clean m-HfO$_2$($\bar{1}$11), Cl atom (bonded to 2 Hf of the surface) of reacted SiMeCl3 (split into CH3Cl2Si (on Hf and O) and Cl (on Hf)), coverage 0.76 × 10¹⁴ cm⁻² by r2SCAN+rVV10 (remark: other products may be lower) -> minimum Cl–Hf bond distance to the substrate 2.61 Å, max. Cl-Hf bond length (adsorbate-substrate) 2.92 Å, Δz above the uppermost heavy atom of the adsorbate-free surface 0.9 Å